Computed values

| Crystal | Space group | System | Theory | Remark | Result |
|---|---|---|---|---|---|
| monoclinic ZrO₂ | P2₁/c | Y dopant on a Zr site next to a F interstitial (Y_{Zr}–Fᵢ) | HSE06 | Y_Zr–F_i can rearrange into a lower defect | metastable transition level above valence band (-1/-2) 1.59 eV; metastable transition level below conduction band (-1/-2) 3.61 eV |
| HfO₂ | Pca2₁ | O-site vacancy next to an O-site vacancy (V_{O}–V_{O}) | PBE0 | - | metastable transition level above valence band (0/-1) 5.58 eV; metastable transition level above valence band (-1/-2) 5.58 eV |
| ZnTe | F-43m | Cl on Te's site | r2SCAN | the host may rearrange around Cl_Te(-1) | metastable transition level above valence band (0/-1) 0.93 eV |
| β-Si₃N₄ | - | Si-on-N antisite defect (Si_{N}) | r2SCAN | - | metastable transition level above valence band (+1/0) 2.96 eV; metastable transition level above valence band (0/-1) 2.18 eV |